{"compound": "Ag2CdSnTe3S", "space_group": "Cm", "method": "HSE06 with spin-orbit coupling", "spin splitting at the bottom of the conduction band with the HSE06 hybrid functional [meV]": 35, "HSE06 k-linear spin-splitting coefficient at the CBM [eV Å]": 1.25, "Rashba contribution to the spin texture at the conduction band edge (HSE06) [%]": 97, "uniaxial spin fraction at the CB edge (HSE06) [%]": 66, "overall weight of one spin axis in the CB-edge spin texture with the HSE06 hybrid functional [%]": 64, "HSE06 VBM valley splitting [meV]": 0.000}